crystal  system  theory  remark  result
OH-terminated a-MoO3 (4.1 OH/nm²) as a model for molybdenum native oxide  reaction O-H* + HfCpCl3 → O-Hf(C5H5)Cl2* + HCl (HfCpCl3 = trichloro(cyclopentadienyl)hafnium), 1.46 nm² cell, gas at 10 Pa  transition-state theory on rev-vdW-DF2//r2SCAN+rVV10  not checked against measurements; one patch of a glass that a learned potential made  Ea for desorption of the gaseous product (Arrhenius, 250 °C) 0.47 eV; log10 of the desorption rate constant of the gaseous product in s⁻¹ at 250 °C 11.5
SiI⁺ formation from gaseous SiHI⁺ by neutral loss of H  -  ωB97M-V//ωB97X-D3(BJ)  not checked against measurements  energy of dissociation at 0 K 1.37 eV
the gas-phase dissociative ionization e⁻ + PO(OH)2 → P(OH)2⁺ + O + 2 e⁻  -  CCSD(T)//ωB97X-D3(BJ)  not checked against measurements  minimum energy thermochemically required for the reaction at 0 K 12.50 eV
InGaZnO4 in the amorphous phase  In atom (bonded to 6 O; 3.08 Å from the defect) at interstitial H (charge -1; as a hydroxyl; nearest metals Ga at 2.3 Å, Ga at 2.5 Å, Zn at 2.8 Å, In at 2.9 Å and In at 3.0 Å)  DFT-r2SCAN  not checked against measurements; a learned potential made the glass; it may ionize in a larger cell; metals trap two of the electrons, and in HSE06 such forms are almost never as stable as charge +1; includes a lasting rearrangement of the glass; without the cell's charged background, about 0.2 eV higher per unit of positive charge; with the core hole its sign may differ  ΔEB(In 1s, initial state) with respect to the pristine-film In average -0.47 eV; initial-state In 1s core-level binding energy shift relative to the same atom in the defect-free structure -0.26 eV